superlattice of alternating (110) layers of rock-salt MgO and BeO, 3 and 1 cation planes in turn, stress-free, space group Pm, pseudocubic axes a ≤ b, single domain at 0 K and fixed strain | DFT (PBEsol) (remark: not checked against measurements; r2SCAN+rVV10 misses the rise in permittivity seen in real (Be,Mg)O films) | average static permittivity ⟨ε<sub>s</sub>⟩: 9.54 | zero-frequency relative permittivity along the layer normal: 8.48 | static dielectric constant ε<sub>0</sub> in the a direction: 8.98 | static κ along the b axis: 8.98 | static dielectric constant along c: 10.7
aqueous cleavage of the Si-O bond of Si(OH)3-OPO(OH)2 (a cluster model of phosphosilicate glass) by F⁻, associative pathway, 3 additional explicit waters, etchant concentration 1 mol/L | ωB97M-V/SMD//B3LYP-D4 (remark: this method missed its lab check) | gas-phase electronic contribution to the activation free energy at 25 °C: -29.8 kJ mol⁻¹ | solvation contribution to the Gibbs free energy of activation (implicit solvent, 25 °C): 54.4 kJ mol⁻¹ | ZPE part of the Gibbs barrier (25 °C): 2.0 kJ mol⁻¹ | ΔH‡_thermal (25 °C, excl. ZPE): -1.3 kJ mol⁻¹ | -TΔS term in the Gibbs free energy barrier at 25 °C: 3.2 kJ mol⁻¹
wurtzite aluminium nitride (P6<sub>3</sub>mc, No. 186), P<sub>Al</sub> defect, defects of charge +2 at 1×10²⁰ cm⁻³, no scattering by free electrons or holes, mean over crystal directions | r²SCAN + T-matrix and Boltzmann transport (remark: this method missed its lab check on dopants that give free carriers; the defect's scattering is probably a little low) | phonon thermal conductivity k<sub>ph</sub> at 300 K for a Casimir length of 20 nm: 31.6 W m-1 K-1 | phonon thermal conductivity k<sub>ph</sub> at 300 K for a Casimir length of 100 nm: 77.5 W m-1 K-1 | phonon thermal conductivity k<sub>ph</sub> at 300 K for a Casimir length of 1000 nm: 162 W m-1 K-1
hexafluorobutadiene adsorbed on bare bixbyite In2O3(111), coverage 0.56 × 10¹⁴ cm⁻², molecular state | rev-vdW-DF2//r²SCAN+rVV10 (remark: not checked against measurements; electrons probably enter the slab's conduction band, so it's sensitive to the cell and method; a lower structure may have been missed; a bond of the surface opens) | electronic adsorption energy ΔE<sub>ads</sub>, exothermic negative: -3.07 eV
CH3CH2C(O)CHCHCHCH adsorbed on Co(0001) | rev-vdW-DF2 (remark: this method missed its lab check) | E<sub>f</sub> [CH<sub>4</sub>(g)/H<sub>2</sub>O(g)/H<sub>2</sub>(g) reference]: 5.81 eV
a free-standing (111) film of 5 cation layers cut from rhombohedral (R3) HfO2, indexed on a 5.1 × 5.1 × 5.1 Å cell, bare, faces named by its polarization as cut | one-shot HSE06 on r²SCAN+rVV10 orbitals and geometries (remark: not checked against measurements; the film left that phase as it relaxed, and what it became depends on the search; the k-mesh can miss a band edge) | IP of the P+ surface: 5.77 eV | IE of the P⁻ face: 8.03 eV | EA of the positively polarized surface: 1.71 eV | EA (negative polar face): 3.97 eV | calculated VBM–CBM gap (counting any surface states): 4.1 eV
gaseous TaH, name: tantalum monohydride | PBE0-D3(BJ)//ωB97X-D3(BJ) (remark: not checked against measurements; includes a large, rough spin-orbit shift; a ground state's spin is unsure) | vertical ionization potential: 7.09 eV | IE_ad: 7.09 eV
a-In–Ga–Zn–O with cation ratio In:Ga:Zn = 1:2:1, Zn atom (neighbours O at 1.87, 1.95 and 1.96 Å; nearest metal Ga at 2.98 Å; 1.88 Å from the defect) at an O vacancy (charge +1; the missing O was bonded to 2 Ga and 1 Zn; nearest metals Ga at 1.9 Å, Zn at 1.9 Å, Ga at 1.9 Å, Ga at 3.1 Å and Ga at 3.3 Å) | HSE06 on r²SCAN geometries (remark: a learned potential made the glass; the structure isn't a minimum in HSE06; this form is never the stable one in HSE06) | integrated s spin density within the atom's PAW sphere: 0.010 electrons | n<sub>p</sub>↑ − n<sub>p</sub>↓ within the atomic PAW sphere: 0.023 electrons | net spin of d character in the atom's projector augmented-wave sphere: 0.012 electrons
the reactant complex of the gas-phase protolysis WF6 + HN(CH3)2 → W(N(CH3)2)F5 + HF, singlet | r²SCAN-D4//ωB97X-D3(BJ) (remark: not checked against measurements) | ΔH(298 K) relative to separated reactants: -63.6 kJ mol⁻¹
clean Si(001)-(2×1), reaction Si2H6(g) → Si2H5* + H* (dissociative adsorption; Si2H5 goes to the Si atom and H to the As atom) at the two atoms of one dimer (bare Si and bare As), periodic surface cell, 2.36 nm² | transition-state theory on rev-vdW-DF2//r²SCAN+rVV10 (remark: r2SCAN+rVV10 missed its lab check on barriers; a lower path may exist) | log10 of the surface reaction rate constant in s⁻¹, starting from the adsorbed state, at 800 °C: 8.0 | log10 of the surface reaction rate constant in s⁻¹, starting from the adsorbed state, at 1000 °C: 8.7
freestanding (001)-oriented film of GeO<sub>2</sub> in the α-PbO<sub>2</sub> structure (Pbcn, 10 cation layers thick), clean slab, indexed to a 4.3 × 5.3 × 4.8 Å bulk cell | PBEsol on r²SCAN+rVV10 geometries (remark: not checked against measurements) | specific surface energy (mean of both faces): 1.4 J/m2 | ΔE vs. bulk rutile (P42/mnm): 299.8 meV per cation | ΔE<sub>bulk</sub> of the parent crystal vs. rutile (P42/mnm): 98.0 meV per cation | magnitude of the vacuum-level step across the film: 0.00 eV
formation of cyclo[C(CCH<sub>3</sub>)CCHCHCH]* and H* from cyclo[C(CHCH<sub>3</sub>)CCHCHCH]* on the NiSi(111) facet with Ni/Si termination | RPBE//rev-vdW-DF2 (remark: not checked against measurements) | Δ<sub>r</sub>E for separately adsorbed species: 0.03 eV
Cl-loss channel forming GeCl<sub>2</sub>(NCO)⁻ in DEA to gaseous GeCl<sub>3</sub>(NCO) | r²SCAN-D4//ωB97X-D3(BJ) (remark: not checked against measurements) | thermochemical onset at 0 K: 0.01 eV
Mg (single atom) / free-standing pristine 1L 1T-HfSe<sub>2</sub> | r²SCAN+rVV10 (remark: this method missed its lab check; may not be converged) | binding strength at the deepest site, measured from the isolated atom (positive if bound): 1.30 eV | relative energy of the permeation transition state (reference: isolated atom): 1.92 eV | energy change on moving one Mg atom from the bulk to its most stable site: 0.51 eV | formation energy of the pass-through transition state, referenced to bulk Mg: 3.73 eV
the gas-phase dissociation WHCl⁻ → WH + Cl⁻ | ωB97M-V//ωB97X-D3(BJ) (remark: not checked against measurements) | dissociation energy D_0: 2.21 eV
indium gallium zinc oxide (InGaZnO<sub>4</sub>) (P2/m, No. 10), Co<sub>Ga</sub> defect, Ga and Zn ordered in rows, charge 0, spin 2, about Cs symmetry, nucleus: O with 1 Co at 1.91 Å, 2 Zn at 1.98 Å and 1 Ga at 2.10 Å, 1.91 Å from the atom with the most spin | PBEsol on HSE06 geometries | isotropic hyperfine interaction with the oxygen-17 nucleus: -14.2 MHz | oxygen-17 anisotropic hyperfine constant b, defined by A∥ = a + 2b: -4.08 MHz | eQV_zz/h at the ¹⁷O nucleus: 2.58 MHz | spin density integrated over the atom's Voronoi cell: 0.195 electrons